a-HfSiO4 covered by largely disordered Be3Sc | r2SCAN (remark: a learned potential made the glass; this method failed its lab check) | EWF 3.596 eV